Simulation summary

[DFT-r2SCAN] amorphous InGaZnO4 with a low mass density of 4.75 g cm⁻³, O atom (bonded to 2 In and 1 Ga; 3.64 Å from the defect) at an O vacancy (charge +2; the missing O was bonded to 1 In and 1 Ga; nearest metals In at 2.4 Å, Ga at 2.5 Å, In at 3.0 Å, Ga at 3.3 Å and Zn at 3.3 Å) (remark: not checked against measurements; a learned potential made the glass; includes a lasting rearrangement of the glass; without the cell's charged background, about 0.2 eV higher per unit of positive charge; with the core hole its sign may differ): initial-state O 1s binding energy relative to the average for oxygen in the defect-free film = 0.43 eV, initial-state O 1s core-level binding energy shift relative to the same atom in the defect-free structure = 0.78 eV